DFT results

* W4SnS10 (Cm, no. 8): r2SCAN+rVV10 (remark: doubtful: it includes the strain energy of another functional's geometry) formation energy -0.76 eV atom⁻¹
* Cs2KCr3Te6 (C2/m, no. 12): MACE-MPA-0 (machine-learned potential) Hill-averaged shear modulus G_H 20.07 GPa, E_Hill 50.16 GPa, max. Γ phonon freq. (computed cell) 214.8 cm^-1, enthalpy of mixing ΔH_mix from the R-3m end members CsCrTe2 and KCrTe2 7.441 meV/atom, Hill-averaged Poisson ratio 0.250, v_L (polycrystal) 3.399 km s⁻¹
* Ni2Si (P-62m, no. 189), point defect As(Si) (11-fold site), site fraction 1/9: PBEsol+DMFT largest screened d-shell local moment in the paramagnetic phase 0.031 Bohr magnetons, highest instantaneous on-site magnetic moment of the d electrons 0.976 Bohr magnetons
* Ti4AuC2As (P-6m2, no. 187), point defect Cu(Au), site fraction 1/4: r2SCAN+SOC electronic density of states near the Fermi level (within about 0.4 eV) 0.610 states/eV per atom
* Ta4FeZn (P4/mcc), (101) surface, 3.9 Å film: LDA (remark: doubtful: it includes the strain energy of another functional's geometry) γ_surf 3.07 J m⁻²
* MgIrGe (P4/nmm, no. 129): PBEsol formation energy -0.43 eV atom⁻¹
* Zr2Pt2GaAl (P-6m2, no. 187), point defect Ga(Zr)[0], 36-atom simulation cell: r²SCAN (remark: doubtful: the cells may differ in a second way, such as a distortion that only some of them made, so their differences needn't come from the stated change) electronic density of states near the Fermi level (within about 0.4 eV) 0.580 states/eV per atom
* CaTi2O4 (Cmcm, no. 63): PBEsol (remark: doubtful: the average over energy may be far from the value at the Fermi level itself, and can even change the other way) electronic density of states near the Fermi level (within about 0.4 eV) 0.412 states/eV per atom
* Ta3B4 (Immm, no. 71), point defect Ga(B) (9-fold site), site fraction 1/20: r²SCAN unit-cell edge length a 3.174 Å, b-axis lattice constant 3.312 Å, c 14.10 Å, mean distance between the dopant and its 2 nearest neighbours 2.046 Å, relative variation of the volume per atom 2.754 %
* Cu2SiSe3 (Cmc2_1, no. 36): LDA calculated electronic band gap 0.62 eV
* ordered Ga0.2Al0.8N (I4/m, no. 87): PET-OMat-S (machine-learned potential) lowest zone-centre optic mode frequency (negative when imaginary) 222.8 cm^-1
* VNi2Ga (P4/mmm), (110) surface, 7.4 Å film: vdW-DF-cx electronic density of states near the Fermi level (within about 0.2 eV) 0.857 states/eV per atom
* CuAgCdI4 (C2, no. 5): HLE16 directionally averaged hole effective mass (harmonic mean) 1.206 m_0
* CdHg2S3 (Cmc21), (100) surface, 6.2 Å film: r²SCAN ionization potential (IP) 6.13 eV
* MgHg2ZnTe4 (R3m), (11-20) surface, 11.3 Å film: PBEsol ionization potential (IP) 5.10 eV
* AgCu9 (Pmmm, no. 47), point defect V(Cu)[0] (site 3 of 5), 40-atom simulation cell: r²SCAN electronic density of states near the Fermi level (within about 0.4 eV) 0.284 states/eV per atom
* clinopyroxene MnGeO3, (001) face, 7.7 Å thick film: LDA (remark: not the ground state) largest on-site spin moment 4.582 Bohr magnetons
* Hf2ZrSnSe3S5 (P1, no. 1): r2SCAN+rVV10 enthalpy of mixing ΔH_mix from the C2/m end members Hf2ZrSnSe8 and Hf2ZrSnS8 -2.372 meV/atom
* NiAlGe (F-43m, no. 216), (110) face, 7.9 Å thick film: PBEsol (remark: doubtful) electronic density of states near the Fermi level (within about 0.2 eV) 0.612 states/eV per atom
* Li2CuRhO4 (P2/m, no. 10), point defect V(Li)[0] (6-fold site), 32-atom simulation cell: r²SCAN (remark: doubtful) net magnetic moment of the simulation cell (spin only) 1 Bohr magnetons
* YPdNiIn, (110) film, about 9 Å thick: HSE06 calculated electronic band gap 0.00 eV
* Fe5Co4 (I4/mmm, no. 139): EAM (force field) cell volume per atom 11.4 Å3/atom
* Y4N3 (Pm-3m, no. 221), point defect C(N), site fraction 1/24: PBEsol (remark: doubtful) substitutional energy 2.92 eV
* Y4Ag2ZnAl (R-3m, no. 166): r²SCAN calculated electronic band gap 0.00 eV